Formula  Space group  System  Functional  Remark  Result
Ca2PdIn8  P4/mmm, #123  Ti at the Ca position, 25% Ti doping  GGA-PBEsol  -  lattice constant a 4.620 angstrom; unit-cell edge length c 11.83 angstrom; average distance from the impurity site to the 13 nearest atoms 3.184 angstrom; ΔV/V (per-atom volumes) -3.498 %
Sc2InSe  R-3m, #166  -  r2SCAN meta-GGA  -  lattice constant a 3.692 angstrom; unit-cell edge length c 22.85 angstrom; volumetric mass density 5.239 g/cc; mean distance to the closest neighbouring atom 2.781 angstrom; mean separation ⟨d⟩ between indium and its 6 closest neighbors 3.033 angstrom
Fr3Ag3Sb2  R-3m, #166  Cd at the Ag position, on 1 of 12 sublattice sites  r2SCAN meta-GGA  -  lattice constant a 6.838 angstrom; unit-cell edge length c 23.55 angstrom; average distance from the impurity site to the 2 nearest atoms 2.744 angstrom; ΔV/V (per-atom volumes) 0.436 %
Fe3InSn2  Cmmm, #65  -  r2SCAN meta-GGA  not the ground state  lattice constant a 5.312 angstrom; unit cell dimension b 9.205 angstrom; unit-cell edge length c 4.455 angstrom; volumetric mass density 7.925 g/cc; mean distance to the closest neighbouring atom 2.672 angstrom; mean separation ⟨d⟩ between tin and its 6 closest neighbors 2.704 angstrom